crystal & system & theory & remark & result \\
\hline
Mo(110) (clean surface) & bis(ethylcyclopentadienyl)ruthenium adsorbed on a full inhibitor layer of aniline (bound by aniline → C6H6N* + ½ H2; 2.6 per nm²), cell footprint 1.54 nm², gas pressure set to 10 Pa & transition-state theory on rev-vdW-DF2//r2SCAN+rVV10 & not checked against measurements; with estimated vibrations & base-10 logarithm of the equilibrium fractional coverage of the intact adsorbate at 250 °C, without reactions -8.6 \\
Ru(0001) (clean surface) & butanoic acid adsorbed, cell footprint 1.01 nm², gas pressure set to 10 Pa & transition-state theory on r2SCAN+rVV10 & - & base-10 logarithm of the equilibrium fractional coverage of the intact adsorbate at 250 °C, without reactions -1.3 \\
Si(100) (2×1) reconstructed surface with every dimer atom capped by one H & GeH4 adsorbed, cell footprint 1.18 nm², gas pressure set to 10 Pa & transition-state theory on HSE06-D3(BJ)//r2SCAN+rVV10 & not checked against measurements & base-10 logarithm of the equilibrium fractional coverage of the intact adsorbate at 250 °C, without reactions -7.9 \\
bare TiN(100) & RuO4 adsorbed on a full inhibitor layer of acetylacetone (enol) (bound by Hacac → C5H7O2* + ½ H2; 3.4 per nm²), 1.78 nm² cell, gas at 10 Pa & transition-state theory on r2SCAN+rVV10 & not checked against measurements; each molecule is taken to wait as the bound ion; it binds more strongly between the inhibitors; its electronic state is in doubt; the adsorbed precursor is ionized, so this holds only at about one per cell; with estimated vibrations & base-10 logarithm of the equilibrium fractional coverage of the intact adsorbate at 250 °C, without reactions 0.0 \\
W(110) (clean surface) & MoO2Cl2 adsorbed on a full inhibitor layer of trimethoxy(propyl)silane (bound by Si(nPr)(OMe)3 → SiC5H13O2* + CH2O* + ½ H2; 2.0 per nm²), cell footprint 1.48 nm², gas pressure set to 10 Pa & transition-state theory on rev-vdW-DF2//r2SCAN+rVV10 & not checked against measurements; the adsorbed precursor is ionized, so this holds only at about one per cell; the reference layer relaxed to a lower form; with estimated vibrations & base-10 logarithm of the equilibrium fractional coverage of the intact adsorbate at 400 °C, without reactions -5.6 \\
a-Al2O3 (7.2 OH/nm²) & MoCl5 adsorbed on a full inhibitor layer of pivalic acid (bound by tBuCOOH + OH* → C5H9O2* + H2O; 3.6 per nm²), cell footprint 1.11 nm², gas pressure set to 10 Pa & transition-state theory on HSE06-D3(BJ)//r2SCAN+rVV10 & not checked against measurements; one patch of a glass that a learned potential made; the slab has a lower form; with estimated vibrations & base-10 logarithm of the equilibrium fractional coverage of the intact adsorbate at 400 °C, without reactions -9.7 \\
methylated amorphous SiO2 (a model of SiOCH), with 2.8 Si-CH3 and 1.4 OH per nm² & tricarbonyl(trimethylenemethane)ruthenium adsorbed, 1.45 nm² cell, gas at 10 Pa & transition-state theory on optB88-vdW//r2SCAN+rVV10 & not checked against measurements; one patch of a glass that a learned potential made; the slab may have a lower form & base-10 logarithm of the equilibrium fractional coverage of the intact adsorbate at 250 °C, without reactions -6.8 \\
a-Si3N4 with 4.3 NH2/nm² and 4.3 NH/nm² & MoCl5 adsorbed on a full inhibitor layer of pinacolborane (bound by HBpin + H* → BC6H12O2* + H2; 1.7 per nm²), cell footprint 1.16 nm², gas pressure set to 10 Pa & transition-state theory on rev-vdW-DF2//r2SCAN+rVV10 & not checked against measurements; one patch of a glass that a learned potential made; the slab has a lower form; with estimated vibrations & base-10 logarithm of the equilibrium fractional coverage of the intact adsorbate at 400 °C, without reactions -7.8 \\
bare WC(0001), ending in W & (dimethylamino)trimethylsilane adsorbed, cell footprint 0.88 nm², gas pressure set to 10 Pa & transition-state theory on r2SCAN+rVV10 & not checked against measurements; a lower, reacted state exists & base-10 logarithm of the equilibrium fractional coverage of the intact adsorbate at 250 °C, without reactions -2.8 \\
Cu(111) (clean surface) & HfCl4 adsorbed on a full inhibitor layer of 1,2,4-triazole (bound by triazole → C2H2N3* + ½ H2; 5.4 per nm²), cell footprint 1.48 nm², gas pressure set to 10 Pa & transition-state theory on r2SCAN+rVV10 & not checked against measurements; with estimated vibrations & base-10 logarithm of the equilibrium fractional coverage of the intact adsorbate at 250 °C, without reactions 0.0 \\
bare Pt(111) & MoCl5 adsorbed, 1.07 nm² cell, gas at 10 Pa & transition-state theory on rev-vdW-DF2//r2SCAN+rVV10 & this method missed its lab check on desorption; includes a change of the surface's moments; its electronic state is in doubt & base-10 logarithm of the equilibrium fractional coverage of the intact adsorbate at 250 °C, without reactions 0.0 \\
4H-SiC(0001), with one H on each top Si atom & Mo(CO)6 adsorbed, 0.98 nm² cell, gas at 10 Pa & transition-state theory on rev-vdW-DF2//r2SCAN+rVV10 & not checked against measurements; on the hexagonally stacked one of this polytype's two terraces & base-10 logarithm of the equilibrium fractional coverage of the intact adsorbate at 250 °C, without reactions -10.7 \\
a-Ta2O5 (4.7 OH/nm²) & H2 adsorbed on a full inhibitor layer of butanethiol (bound by BuSH + OH* → C4H9S* + H2O; 3.1 per nm²), cell footprint 1.27 nm², gas pressure set to 10 Pa & transition-state theory on optB88-vdW//r2SCAN+rVV10 & r2SCAN+rVV10 missed its lab check on layers' densities and losses; one patch of a glass that a learned potential made; the slab has a lower form & base-10 logarithm of the equilibrium fractional coverage of the intact adsorbate at 250 °C, without reactions -8.5 \\
monoclinic ZrO2(-111), hydroxylated (4.5 bridging OH per nm²) & bis(ethylcyclopentadienyl)ruthenium adsorbed on a full inhibitor layer of acetic acid (bound by AcOH + OH* → C2H3O2* + H2O; 4.5 per nm²), cell footprint 1.33 nm², gas pressure set to 10 Pa & transition-state theory on rev-vdW-DF2//r2SCAN+rVV10 & not checked against measurements; with estimated vibrations & base-10 logarithm of the equilibrium fractional coverage of the intact adsorbate at 250 °C, without reactions -7.3 \\
amorphous HfO2 with 6.7 OH per nm² & (cyclopentadienyl)tris(dimethylamido)hafnium adsorbed on a full inhibitor layer of acetic acid (bound by AcOH + OH* → C2H3O2* + H2O; 6.7 per nm²), 1.19 nm² cell, gas at 10 Pa & transition-state theory on ωB97M-V//r2SCAN+rVV10 & not checked against measurements; one patch of a glass that a learned potential made; with estimated vibrations & base-10 logarithm of the equilibrium fractional coverage of the intact adsorbate at 250 °C, without reactions -5.5 \\
AlN(0001), with NH2 on three in four of the top Al atoms and NH3 on the rest & Hf(NO3)4 adsorbed, 1.00 nm² cell, gas at 10 Pa & transition-state theory on ωB97M-V//r2SCAN+rVV10 & not checked against measurements; the adsorbed molecule has a nearly broken bond; the polar slab has an unscreened field & base-10 logarithm of the equilibrium fractional coverage of the intact adsorbate at 250 °C, without reactions -7.4 \\
(2×1)-reconstructed Si0.5Ge0.5(100) with each dimer atom capped by one H & GeH4 adsorbed, cell footprint 1.22 nm², gas pressure set to 10 Pa & transition-state theory on optB88-vdW//r2SCAN+rVV10 & not checked against measurements; one random arrangement of the alloy & base-10 logarithm of the equilibrium fractional coverage of the intact adsorbate at 250 °C, without reactions -8.0 \\